rVV10 run on GeH3Cl (space group Cmc2_1, no. 36), at 4 GPa finished: volume = 12.8 Å³/atom